Simulation summary

Formula	System	Functional	Remark	net per-cycle Rh growth at 200 °C [atoms/nm²]
Rh growth on the Rh(211) surface by thermal ALD with Rh(EtCp)(COD)/O₃/H₂ cycles	doses: 10 Pa for 2 s then 100 Pa for 10 s then 100 Pa for 10 s, with 5 s purges, cod: 1,5-cyclooctadiene	a mean-field microkinetic model on r²SCAN+rVV10//rev-vdW-DF2 (worse than guessing on published processes)	this model missed its lab check; every site acts as a step edge in the model; the precursor already loosens a ligand as it lands; the model has no sink for the precursor's carbon, so any that stays limits growth; saturation is unsure, as dense layers rebuild the surface; the slab's lower magnetic state isn't used; self-limited growth; the cycles swing, perhaps falsely, and their mean is taken	0.95